DFT results

Q: What does r²SCAN give for Ca2InGaAs2 (space group P4mm) (3 GPa)?
A: The cell parameter a is 4.088 Å, the c lattice constant is 8.762 Å, the D_calc is 4.701 g cm⁻³, the avg. NN distance rNN is 2.588 Å and the average distance from the As site to the atoms in its nearest-neighbour shell is 2.761 Å.